Calculated properties

With the study of a defect in DD-RSH-CAM (with r2SCAN+rVV10's lattice and size correction), we obtain for hydrogen in an interstitial position in ordered CdSnAs$_{0.5}$P$_{1.5}$ (No. 5) a formation energy of interstitial H⁺ at the valence-band top, from H2 gas, by DD-RSH-CAM of 0.60 eV.
Calculations on hydrogen in an interstitial position in wurtzite ZnO (No. 186) with the study of a defect in DD-RSH-CAM (with r2SCAN's lattice and size correction) yield a formation energy of interstitial H⁺ at the valence-band top, from H2 gas, by DD-RSH-CAM of -1.90 eV.
Calculations on interstitial H in AgSbSe (Pnma) with the study of a defect in DD-RSH-CAM (in r2SCAN+rVV10's lattice) yield a formation energy of interstitial H⁺ at the valence-band top, from H2 gas, by DD-RSH-CAM of 1.38 eV.
Calculations on hydrogen in an interstitial position in RhSbTe (No. 198) with the study of a defect in DD-RSH-CAM (with r2SCAN+rVV10's lattice and size correction) yield a formation energy of interstitial H⁺ at the valence-band top, from H2 gas, by DD-RSH-CAM of 1.01 eV.